| Compound | Space group | System | Functional | Result |
|---|---|---|---|---|
| rubidium orthoborate (Rb3BO3) | P2_1/c, No. 14 | (1 0 0)-oriented surface | G0W0 from r²SCAN, with the vacuum from r²SCAN | electron affinity by G0W0 -1.21 eV; ionisation energy by G0W0 at the most stable face 4.23 eV |
| KLuO2 | R-3m, No. 166 | (10-14)-oriented surface | band alignment in G0W0 (on r²SCAN's bands) | electron affinity by G0W0 -0.62 eV |